First-principles data

Crystal & Space group & System & Functional & Compression modulus [GPa] \\
\hline
LiSc$_{2}$Mg$_{2}$ & I4/mmm & - & PBEsol & 44 \\
Al$_{4}$CuPtLa$_{2}$ & Amm2 & - & r2SCAN & 83 \\
RuCr$_{2}$TiC$_{2}$ & P6$_{3}$/mmc & - & PBEsol & 284 \\
ZnRu$_{2}$Nb & Fm$\bar{3}$m & in the WRu$_{2}$Zn lattice & MACE-MPA-0 (machine-learned potential) & 291 \\
SnTe$_{3}$ & P4/mmm & - & PBEsol & 52 \\
Sn$_{2}$Ga$_{4}$Ba$_{3}$ & C2/m & - & SevenNet-l3i5 (machine-learned potential) & 35 \\
In$_{2}$CuLiSe$_{4}$ & I$\bar{4}$2m & - & MACE-MPA-0 (machine-learned potential) & 39 \\
MoFeB$_{2}$ & Amm2 & - & SevenNet-0 (machine-learned potential) & 250 \\
InScSe$_{2}$ & R$\bar{3}$m & in the DyInSe$_{2}$ lattice & SevenNet-0 (machine-learned potential) & 30 \\
RhTa & Pmma & - & PBEsol & 261 \\
PtHf$_{3}$S$_{7}$Se & P3m1 & - & r2SCAN+D3(BJ) & 43 \\
ZnCoMnMo & F$\bar{4}$3m & - & MACE-MPA-0 (machine-learned potential) & 177 \\
CoPd$_{2}$NbSi$_{4}$ & Pm & - & PET-OMat-S (machine-learned potential) & 140 \\
CaZrSeO6 & P312 & on the lattice of CaZrTeO6 & PBEsol & 77 \\
AgNb$_{8}$ & I4/mmm & - & r2SCAN & 170 \\
HfVS2Se2 & P-3m1, trigonal & using the HfTaS2Se2 cell parameters & rVV10 & 32 \\